Calculated properties

Calculations on gaseous RhH(CO)2 (name: dicarbonylhydridorhodium) with ωB97X-D3(BJ) yield a d(Rh–H) of 1.518 angstrom, a distance between the central Rh atom and a coordinating C atom of 1.913 angstrom, a C–Rh–C angle of 159 ° and a C-Rh-H bond angle of 82 °.
With r²SCAN+rVV10, we obtain for N substituting for Se in free-standing monolayer GaSe (remark: not checked against measurements) an E_form (neutral, N2(g) and Se(s) reservoirs) of 2.16 eV.
With PBEsol on HSE06 geometries, we obtain for the model's 17 Hf atoms bonded to six O in the amorphous HfO2 in a stack of HfO2-covered Si(001) (remark: atoms' shifts narrowly missed their lab check; one small model of the interface; the frozen core made Hf's shifts 21% too large in test molecules) an average Hf 4f binding-energy shift in the initial-state approximation, referenced to the mean of the hafnium atoms inside the amorphous HfO2 of -0.06 eV, an initial-state Hf 4f XPS shift (minimum, referenced to the average peak position inside the amorphous HfO2 film) of -0.48 eV and a maximum initial-state Hf 4f binding energy minus the corresponding average inside the amorphous HfO2 of 0.29 eV.
With r²SCAN+rVV10, we obtain for a single Ir adatom on Ir(111) under 3% of biaxial tension (remark: this method missed its lab check on metal adatoms; the program warned about an electronic state) an adatom adsorption energy E_ads (gas-phase atom as zero, negative if bound) of -6.068 eV.